DFT results

Compound & System & Theory & Remark & Result \\
\hline
the reaction CoCp2* → Co(cyclo[CCHCHCHCH])(Cp)* + H* on Co/Si-terminated CoSi(100) precovered with 1.9 (Cp) per nm² & 1.56 nm² cell & harmonic transition-state theory on r2SCAN+rVV10//rev-vdW-DF2 & the same calculation in rev-vdW-DF2 missed its lab check on clean surfaces' barriers; any barrier to entering the layer is left out; the slab's lower magnetic state isn't used; may be too fast, as any rise to the separated fragments isn't counted & log10 of the unblocked reaction probability per gas-surface encounter at 300 °C (no blocking by the layer) 0.0 \\
MoO$_{2}$I$_{2}$* dissociation to MoO$_{2}$I* + I* on Al/Mo(110) with 14.3 Al atoms/nm² & lateral cell area: 1.12 nm² & harmonic transition-state theory on RPBE//rev-vdW-DF2 & may be too fast, as any rise to the separated fragments isn't counted & log10 of the fraction of gas-phase collisions with the surface that lead to reaction at 300 °C 0.0 \\